compound & system & method & remark & initial state (IS) energy with the noninteracting neutral passivated defect and HF gas molecule as the reference [eV] \\
\hline
Ga dangling bond with two As and one O back-bond near the Al$_{2}$O$_{3}$/Ga-terminated GaAs(001) interface & 0.8 Å into the GaAs from interface 1, the upper cation-terminated (001) face of GaAs against Al2O3, total charge 0, reaction: among the atoms of Ga-H + HF, a step that breaks Ga-H, Al-O, Al-O, O-Al and F-H and forms Ga-O, O-Al, O-Al, Al-F, Al-F, Al-O, Al-O and H-H & r2SCAN+rVV10 & one path at one site in one model; the start is hardly a minimum; not checked against measurements & 0.62 \\